adsorbed atomic nitrogen on the pristine β-Si<sub>3</sub>N<sub>4</sub>(0001) surface, coverage of 0.67 nm⁻²
functional: HSE06-D3//r2SCAN+rVV10
remark: not checked against measurements; the surface is metastable, as it has a lower form
E<sub>ads</sub> (negative for stable adsorption): -3.52 eV
adsorption energy relative to ½ N<sub>2</sub>: 1.39 eV

low-density amorphous structure of InGaZnO<sub>4</sub> at 5.24 grams per cubic centimetre, O atom (bonded to 1 In, 1 Ga and 1 Zn; 3.00 Å from the defect) at interstitial H (charge +1; as a hydroxyl; nearest metals Ga at 2.5 Å, Ga at 2.6 Å, Zn at 2.6 Å, In at 2.7 Å and Ga at 2.9 Å)
functional: r2SCAN
remark: not checked against measurements; a learned potential made the glass; without the cell's charged background, about 0.2 eV higher per unit of positive charge; with the core hole its sign may differ
initial-state contribution to the O 1s binding energy shift from the average over O atoms in the defect-free film: -0.50 eV
O 1s binding energy shift in the initial-state approximation, relative to the same atom without the defect: 0.01 eV

amorphous SiO<sub>2</sub> with 4.1 × 10¹⁴ Si-CH<sub>3</sub> groups/cm², etch step (*O)2Si(CH3)2 + HF(g) → (*O)SiF(CH3)2 + *OH (HF breaking the Si-O back bond), at the Si atom initially bonded to two O (1.64, 1.65 Å) and two C (1.84, 1.85 Å), 1.65 Å bond cleaved, 1.45 nm² surface cell
functional: transition-state theory on HSE06-D3(BJ)//r2SCAN+rVV10 with a CCSD(T) cluster correction
remark: r2SCAN+rVV10 missed its lab check on barriers; may include the release of crowding strain; one patch of a glass that a learned potential made; one site of one small amorphous model
log10 reaction rate (s⁻¹ per free site, from gas, 1 Torr, 25 °C): -17.0
log10 reaction rate (s⁻¹ per free site, from gas, 1 Torr, 250 °C): -8.6
log10 reaction rate (s⁻¹ per free site, from gas, 1 Torr, 600 °C): -4.1
base-10 logarithm of the first-order rate constant in s⁻¹ for reaction of the adsorbed reactant at 25 °C: -13.2
base-10 logarithm of the first-order rate constant in s⁻¹ for reaction of the adsorbed reactant at 250 °C: -2.6
base-10 logarithm of the first-order rate constant in s⁻¹ for reaction of the adsorbed reactant at 600 °C: 3.0

magnesium and hafnium co-doped AlN, hexagonal BN-like polymorph with planarity enforced, 8.33% and 8.33% of cation sites respectively, fully relaxed, single Al<sub>40</sub>Mg<sub>4</sub>Hf<sub>4</sub>N<sub>48</sub> SQS
functional: LDA
remark: not checked against measurements
unit-cell edge length a: 3.332 Å
lattice parameter c: 4.182 Å

gas-phase reaction Os(PF3)5 → Os(PF3)4 + PF3
functional: CCSD(T)//PBE0-D3(BJ)
bond strength as the dissociation enthalpy at T = 298 K: 206.7 kJ/mol

silver (space group Fm-3m, no. 225), self-supporting film (orientation (110), thickness 3.05 nm), 21-layer slab at 300 K, current in the [001] direction
functional: PBEsol on rescaled r2SCAN geometries
remark: not checked against measurements
width-normalized ballistic conductance at ΔE<sub>F</sub> = -0.2 eV: 29.1 G₀/nm
width-normalized ballistic conductance at ΔE<sub>F</sub> = -0.1 eV: 29.5 G₀/nm
width-normalized ballistic conductance at ΔE<sub>F</sub> = +0.1 eV: 30.3 G₀/nm
width-normalized ballistic conductance at ΔE<sub>F</sub> = +0.2 eV: 30.2 G₀/nm

silicon, Li<sub>Si</sub> defect, -1 charge state with 2 unpaired e⁻
functional: r2SCAN
remark: rough, as its electronic state depends on the k-points
shortest Li–Si interatomic distance: 2.36 Å
Li–Si distance (2nd to 4th nearest Si atoms): 2.48 Å

Ca-substituted Ruddlesden-Popper Sr<sub>4</sub>Ti<sub>3</sub>O<sub>10</sub> (4 Ca on Sr sites per 2 f.u.), lowest arrangement found, stress-free, space group Aea2
functional: HSE06 on r2SCAN+rVV10 geometries
remark: not checked against measurements; the Ruddlesden-Popper cell can't hold tilts that may lower it
computed VBM–CBM gap: 3.6 eV

the gas-phase dissociation BHMe⁻ → BH + CH3⁻
functional: ωB97M-V//ωB97X-D3(BJ)
remark: not checked against measurements
dissociation energy at 0 K: 3.55 eV

monoclinic HfO2 (space group P21/c), La on Hf's site, with the pure elements as reservoirs
functional: rev-vdW-DF2 with HSE06 band edges
remark: not checked against measurements
E<sub>form</sub> (E<sub>F</sub> at midgap): 2.18 eV
stable charge state q at midgap E<sub>F</sub>: -1 e

gaseous SnCl4(NMe3), name: tetrachloro(trimethylamine)tin
functional: ωB97X-D3(BJ)
stockholder (Hirshfeld) charge on Sn: 0.52 e
algebraically smallest Hirshfeld charge of an individual chlorine atom: -0.23 e
maximum Hirshfeld partial charge among the Cl atoms: -0.18 e
Hirshfeld charge on the trimethylamine ligand: 0.24 e

gas-phase fragmentation of CuBr⁺ to Br⁺ and neutral Cu
functional: ωB97M-V//ωB97X-D3(BJ)
remark: not checked against measurements; includes a large, rough spin-orbit shift
dissociation energy at 0 K: 5.50 eV